Calculations on a N substitutional on S (N_S) in TiMoS2Te2 (space group P-6m2) (site fraction 1/8) with DFT-LDA (remark: doubtful) yield a density of electronic states g(E) within roughly 0.4 eV on either side of the Fermi level of 0.552 states/eV per atom.
Calculations on NbW2 (space group I4/mmm) with TPSS yield a density of electronic states g(E) within roughly 0.4 eV on either side of the Fermi level of 0.429 states/eV per atom.